Simulation summary

According to r2SCAN meta-GGA, the neutral point defect Al_Ga in AlGaO3 in R32, #155 (relative to the pure elements, supercell of 40 atoms) has a formation energy of -3.08 eV.

According to DFT (PBEsol), a double perovskite ReBa2LiO6(110) slab (8.6 Å thick layer) has a surface energy of 0.65 J/m².

At the PET-OMat-S (machine-learned potential) level, a ZnSiCS(11-20) slab in R3m, #160 (9.9 Å thick layer) shows a surface energy of 0.65 J/m².

According to DFT (PBE), Cd3Hg2Te5 in R3m has a formation energy of -0.34 eV per atom.

At the DFT (PBE) level, a BeGeAs2(11-20) slab in R3m, #160 (5.8 Å thick layer) shows a work function of 5.28 eV.

According to DFT (PBEsol), a L21 AlRu2Nb(110) slab (6.5 Å thick layer) has a surface energy of 2.81 J/m².

According to DFT-LDA, an In2SbBi(010) slab in P21/m, #11 (7.2 Å thick layer) has a work function of 4.29 eV.

At the PW91 level, an InScYN3(010) slab in Imm2, #44 (4.7 Å thick layer) shows a computed smallest direct gap of 1.630 eV.

According to DFT (PBE), an ordered Cd0.5Hg0.5Te(11-20) slab in R3m, #160 (4.7 Å thick layer) has a surface energy of 0.12 J/m².

According to DFT (PBE), a FeSi-type OsSi(001) slab in P213, #198 (9.5 Å thick layer) has a work function of 4.87 eV.

At the MEAM (force field) level, AlTi in P-6m2, #187 shows a volume of 16.8 Å³ per atom.

At the r2SCAN meta-GGA level, an AgAsO2(001) slab in C2, #5 (18.9 Å thick layer) shows an ionization potential of 5.25 eV.

According to PW91, a CuPt(11-20) slab in P-6m2, #187 (6.8 Å thick layer) has a density of states within about 0.2 eV of the Fermi level of 0.638 states/eV per atom.

At the DFT (PBEsol) level, a SnHgN2(11-20) slab in P3m1, #156 (5.3 Å thick layer) shows a surface energy of 0.93 J/m².

According to DFT (PBE), a GeSiCSn(11-20) slab in R3m, #160 (7.5 Å thick layer) has an ionization potential of 4.48 eV.

According to DFT (PBE), the point defect Te_I in ScBaO2I in C2/c, #15 (1 of 6 replaced) has a net spin moment of the cell of 1 μB and a largest spin moment on one atom of 0.732 μB.

At the SevenNet-l3i5 (machine-learned potential) level, VWTa2O8 in P2/m, #10 (remark: doubtful: it relaxed to a cell whose proportions differ from the given one's by over 8%) shows a volume of 12.1 Å³ per atom.

At the DFT (PBEsol) level, the neutral point defect O_i in CaMgO2 in R-3m, #166 (relative to the pure elements, supercell of 28 atoms) shows a formation energy of 1.62 eV.

At the r2SCAN meta-GGA level, TiThB4 in Cmmm, #65 shows a lattice constant a of 7.592 Å, a lattice constant b of 9.723 Å and a lattice constant c of 3.715 Å.

At the DFT (PBE) level, ferroelectric TaLiO3 in R3c, #161 shows a computed band gap of 3.80 eV. In the lab, TaLiO3 (R3c) shows a band gap of 4.7 eV.

According to optB88-vdW, a neutral H interstitial in Ba2TiNbO6 in P4/mmm (30-atom cell, from the pure elements) (remark: doubtful: it includes the strain energy of another functional's geometry) has a formation energy of 1.66 eV.

According to DFT (PBE), beta-CsCl (remark: doubtful: it includes the strain energy of another functional's geometry) has a formation energy of -1.99 eV per atom. Experiment gives CsCl (Pm-3m) a formation enthalpy of -443.04 kJ/mol (298 K).

According to rSCAN, a cubic SrF2(111) slab (10.1 Å thick layer) has an ionization potential of 8.15 eV. Experimentally, SrF2 (Fm-3m) has an ionisation energy of 10.96 eV (printed as work function, Fermi energy plus half the gap).

According to r2SCAN meta-GGA, the (110) surface of galena (PbS) in Fm-3m, #225 (4.2 Å thick layer) has an ionization potential of 5.04 eV. Measurements on PbS (Fm-3m) find an ionisation energy of 5 eV (photoemission threshold).